{"compound": "OH-terminated SiO2(101) (α-cristobalite, single silanols, 4.9 OH nm⁻²)", "system": "etch step (*NH)2(*O)SiF + H2O(g) → (*NH)2SiF(OH) + *OH (H2O breaking the Si-O back bond; NH in place of two of the site's O neighbours), simulation cell of 1.63 nm²", "method": "HSE06-D3(BJ)//r2SCAN+rVV10 with a CCSD(T) cluster correction", "remark": "r2SCAN+rVV10 missed its lab check on barriers", "forward barrier from the adsorbed state [eV]": 2.16, "E(TS) − E(separated reactants) [eV]": 1.51, "reverse barrier height [eV]": 1.22}
{"compound": "(110) face of silicon in which every outermost atom carries one hydrogen atom", "system": "reaction Si-H* + SiH3Cl → Si-Cl* + SiH4, A = 1.25 nm² per cell", "method": "HSE06-D3(BJ)//r2SCAN+rVV10", "remark": "r2SCAN+rVV10 missed its lab check on barriers", "activation energy Ea referenced to the adsorbed state [eV]": 1.84, "apparent barrier (transition state vs. separated reactants) [eV]": 1.55}